Calculated properties

crystal; system; functional; remark; 0/-1 trap level above the In0.5Ga0.5As valence band edge [eV]
As dangling bond (backed by one Al, one Ga and one In) with added Cl near the interface of Al2O3 on As-terminated In0.5Ga0.5As(001); in In0.5Ga0.5As, 0.8 Å from the lower As-terminated In0.5Ga0.5As(001)/Al2O3 interface (no. 2); hybrid DFT (HSE06); "one site in one model; one charge is only metastable; a lower structure may be missing; the passivant doesn't stay bonded at the defect; the defect moves or rebonds away from this site; a nearby site is lower; a lower state of another sort isn't counted; this method missed its lab check"; -0.13